{"formula": "alpha-cristobalite SiO2 (101) surface carrying 4.9 × 10¹⁴ single silanols/cm²", "case": "band of the bend of CH bonded to two C and Hf (the 6th highest in wavenumber of 7 such; one mode per cell) at the reacting site after the step O-H* + Hf(MeCp)2Me(OMe) → O-Hf(MeCp)Me(OMe)* + MeCpH, 1.6 nm² surface cell", "xc": "PBEsol", "remark": "such values missed their lab check in r2SCAN+rVV10; the product may have lower forms", "harmonic frequency [cm-1]": 837}
{"formula": "CuAu-type InGaAs2", "case": "substitutional Si impurity at the Ga site paired with a vacant In site, In and Ga in alternate (001) planes (the real alloy is mostly random), charge 0, C1 symmetry, local vibrational mode: the 2nd highest of 3", "xc": "r²SCAN", "remark": "a nearby empty level may soften the modes too much", "harmonic vibrational frequency [cm-1]": 341, "harmonic frequency calculated in the 64-atom host supercell with one k-point [cm-1]": 339, "harmonic frequency with the defect's ²⁸Si replaced by ³⁰Si [cm-1]": 331}
{"formula": "adsorbate-free Ir(111)", "case": "band of the scissor of NH2 bonded to two Ir (2 modes per cell) at the reacting site after the step N2H4 → NH2* + NH2* (N2H4 dissociates at its N-N bond), 1.0 nm² surface cell", "xc": "rev-vdW-DF2", "remark": "such values missed their lab check in r2SCAN+rVV10; the product may have lower forms", "intensity-weighted ⟨ν̃_harm⟩ [cm-1]": 1480}
{"formula": "NH2/NH-terminated β-Si3N4(0001) (6.0 NH2 nm⁻², 6.0 NH nm⁻²)", "case": "band of the Si-N stretch of NH2 bonded to Si (one mode per cell) at the reacting site before the step N-MoCl4* + NH3 → N-MoCl3(NH2)* + HCl (earlier: MoCl5 binds at N-H and loses Cl as HCl; one surface proton had also moved), 1.5 nm² surface cell", "xc": "PBEsol", "remark": "such values missed their lab check in r2SCAN+rVV10", "harmonic frequency [cm-1]": 886}